r²SCAN run on Sn2GeSi5 (P-42m), neutral Sn-on-Ge antisite (SnGe), periodic cell with 32 atoms finished: mean outward displacement of first-shell atoms from the defect site = 0.141 Å, maximum displacement of a host atom from its unrelaxed position = 0.142 Å
PBEsol run on Hf2N2O (C2/m), neutral Hf vacancy (VHf) (next to 4 N and 2 O), periodic cell with 30 atoms finished: mean outward displacement of first-shell atoms from the defect site = 0.212 Å, maximum displacement of a host atom from its unrelaxed position = 0.798 Å
PBEsol run on HfZr3O8 (P-4m2), neutral Hf vacancy (VHf), periodic cell with 48 atoms finished: mean outward displacement of first-shell atoms from the defect site = 0.086 Å, maximum displacement of a host atom from its unrelaxed position = 0.191 Å
PBE run on pyrite-type copper disulphide, neutral Cu vacancy (VCu), periodic cell with 24 atoms finished: mean outward displacement of first-shell atoms from the defect site = 0.090 Å, maximum displacement of a host atom from its unrelaxed position = 0.108 Å
PBEsol run on SiGe (P3m1), neutral Ge vacancy (next to 1 Ge and 3 Si), 32-atom cell finished: mean outward displacement of first-shell atoms from the defect site = -0.191 Å, maximum displacement of a host atom from its unrelaxed position = 0.571 Å
PBEsol run on PdNi (P-6m2), neutral Ni vacancy, 36-atom cell finished: mean outward displacement of first-shell atoms from the defect site = -0.007 Å, maximum displacement of a host atom from its unrelaxed position = 0.073 Å
LDA run on Si2CO6 (C2), neutral Si-on-C antisite (SiC), periodic cell with 36 atoms finished: mean outward displacement of first-shell atoms from the defect site = 0.216 Å, maximum displacement of a host atom from its unrelaxed position = 0.226 Å
PBEsol run on MoSiC2 (P-4m2), neutral Si-on-C antisite (SiC), periodic cell with 32 atoms finished: mean outward displacement of first-shell atoms from the defect site = 0.445 Å, maximum displacement of a host atom from its unrelaxed position = 0.467 Å